Calculated properties

Crystal  Space group  Case  Functional  Result
Ge5Si  Imm2  -  GGA-PBE  theoretical smallest direct gap 0.479 eV
AgKO2  P2_1/c  (010) face, 3.7 Å thick film  HSE06@PBE  ionization potential 5.27 eV